First-principles data

Within SCAN, a Si_{Ni}^0 center in Heusler Ni2MnSi (pure-element reservoirs, 32-atom supercell) (remark: doubtful: it includes the strain energy of another functional's geometry) is found to have an energy of formation of 1.91 eV.
Within MACE-MPA-0+D3(BJ) (machine-learned potential), a V_{Rb}^0 center in CsRbSnI6 (F-43m, cubic) (pure-element reservoirs, 36-atom supercell) is found to have an energy of formation of 3.62 eV.
A V_{Ti}^0 center (site 1 of 2) in ordered TiPtGe0.5Si0.5 (R3m, rhombohedral) (pure-element reservoirs, 24-atom supercell) was studied in SevenNet-0 (machine-learned potential), where its energy of formation equals 2.05 eV.
Within PBE, a H_{i}^0 center in rock-salt strontium sulfide (Fm-3m, cubic) (S-rich case, periodic cell with 32 atoms) is found to have an energy of formation of 1.94 eV.
A H_{i}^0 center in Mg2MnB6 (C2/m, monoclinic) (pure-element reservoirs, 27-atom supercell) was studied in PBEsol, where its energy of formation equals 0.78 eV.
A Ti_{Ta}^0 center in TiTaRu2 (P4/mmm, tetragonal) (pure-element reservoirs, 32-atom supercell) was studied in PET-OMAD-S (machine-learned potential), where its energy of formation equals -0.87 eV.
A V_{Si}^0 center in ordered Ge0.8Si0.2 (C2/m, monoclinic) (Si-rich case, periodic cell with 30 atoms) was studied in PBE, where its energy of formation equals 2.41 eV.
Within PBE+D3, a neutral H interstitial in CuAlTe2 (R-3m) (28-atom cell, from the pure elements) (remark: doubtful: it includes the strain energy of another functional's geometry) is found to have an energy of formation of 0.88 eV.
A V_{Te}^0 center (site 1 of 2) in ordered CdS0.4Se0.2Te0.4 (Cm, monoclinic) (pure-element reservoirs, 30-atom supercell) was studied in LDA, where its energy of formation equals 2.09 eV.
A V_{Hf}^0 center (15-fold site) in Hf5Ga3 (P6_3/mcm, hexagonal) (Ga-rich case, periodic cell with 32 atoms) was studied in PBEsol (remark: doubtful: it includes the strain energy of another functional's geometry), where its energy of formation equals 3.31 eV.
Within MACE-MPA-0 (machine-learned potential), a V_{O}^0 center (site 3 of 4) in MgZn5O6 (R3, rhombohedral) (pure-element reservoirs, 24-atom supercell) is found to have an energy of formation of 4.79 eV.
A V_{Lu}^0 center in LuCu5 (F-43m, cubic) (Lu-rich case, periodic cell with 24 atoms) was studied in PBE, where its energy of formation equals 3.25 eV.
A V_{O}^0 center (next to 1 Al, 1 Sc and 2 Y) in Y2ScAlO6 (R3, rhombohedral) (pure-element reservoirs, 40-atom supercell) was studied in SevenNet-l3i5 (machine-learned potential), where its energy of formation equals 7.37 eV.
A V_{W}^0 center in tungsten diphosphide (C2/m, monoclinic) (P-rich case, periodic cell with 36 atoms) was studied in rSCAN (remark: doubtful: it includes the strain energy of another functional's geometry), where its energy of formation equals 1.65 eV.
Within r2SCAN, a neutral Cd-on-Au antisite in Li2AuCd (Fm-3m) (32-atom cell, from the pure elements) is found to have an energy of formation of 0.90 eV.
Within MACE-MPA-0+D3(BJ) (machine-learned potential), a V_{N}^0 center in 2H-aluminum nitride (N-rich case, periodic cell with 36 atoms) is found to have an energy of formation of 5.65 eV.
Within LDA, an In_{Al}^0 center in InAlNSb (R3m, rhombohedral) (pure-element reservoirs, 28-atom supercell) (remark: doubtful: it includes the strain energy of another functional's geometry) is found to have an energy of formation of 1.25 eV.
Within PBE, a V_{Pt}^0 center in BaPtSb (P-6m2, hexagonal) (pure-element reservoirs, 24-atom supercell) is found to have an energy of formation of 1.09 eV.
A V_{In}^0 center (site 2 of 4) in In4Ga3As7 (Cm, monoclinic) (pure-element reservoirs, 42-atom supercell) was studied in MACE-MPA-0+D3(BJ) (machine-learned potential), where its energy of formation equals 2.21 eV.
Within PBEsol, a V_{Sb}^0 center in SbFeO3 (R3c, rhombohedral) (pure-element reservoirs, 30-atom supercell) is found to have an energy of formation of 2.86 eV.
Within WC, a Cu_{i}^0 center in CuAu-ordered copper indium diselenide (pure-element reservoirs, 32-atom supercell) (remark: doubtful: it includes the strain energy of another functional's geometry) is found to have an energy of formation of 1.81 eV.
Within MACE-MPA-0 (machine-learned potential), a V_{N}^0 center (site 4 of 8) in ordered Ge0.5Si2.5N4 (Pm, monoclinic) (pure-element reservoirs, 28-atom supercell) is found to have an energy of formation of 2.85 eV.
A V_{Hf}^0 center in HfSnSe4 (P-3m1, trigonal) (pure-element reservoirs, 24-atom supercell) was studied in PET-OMat-S+D3(BJ) (machine-learned potential), where its energy of formation equals 6.96 eV.
Within PET-OMat-S (machine-learned potential), a V_{Hf}^0 center (6-fold site) in Hf3Ge2 (P4/mbm, tetragonal) (Hf-rich case, periodic cell with 30 atoms) is found to have an energy of formation of 3.07 eV.